DFT results

Within r2SCAN, RbZr2Ti4Si10AsTe (Imm2, orthorhombic) is found to have a D_calc of 4.75 g/cc, a decomposition energy (negative if stable) of 44 meV atom⁻¹, an energy of cohesion of 5.02 eV per atom and a D(EF) of 0.26 per eV per atom.
LiCuBeSnS4 (I-4, tetragonal) was studied in r2SCAN, where its magnetization M equals 0.00 μB/atom.